| compound | symmetry | functional | remark | total magnetic moment per atom [μB per atom] |
|---|---|---|---|---|
| Co3Si4O10F2 | P-1 | r2SCAN+U+rVV10 | the magnetic order is undecided | 0.47 |
| orthorhombic Au3MoP2 | Cmc21, no. 36 | r2SCAN+rVV10 | - | 0.00 |